Calculated properties

With transition-state theory on r²SCAN+rVV10, we obtain for the reaction [C2H3O2]* + Ru(dmbd)(CO)3 → [C2H3O2]Ru(dmbd)(CO)2* + CO (Ru(dmbd)(CO)3 = tricarbonyl(2,3-dimethylbutadiene)ruthenium) at a full inhibitor layer of acetic acid (bound by AcOH + OH* → C2H3O2* + H2O; 3.4 per nm²), less one molecule per cell, on a-SiO2 (4.1 OH/nm²) (1.45 nm² supercell, gas pressure 10 Pa) (remark: not checked against measurements; one patch of a glass that a learned potential made; the slab has a lower form; with estimated vibrations) a kB T² d ln k_des/dT for the gaseous product at 250 °C of 0.15 eV, a log10 of the attempt frequency for desorption of the volatile product in s⁻¹ at 250 °C of 12.8 and a log10 of the rate coefficient for desorption of the gaseous product in s⁻¹ at 250 °C of 11.4.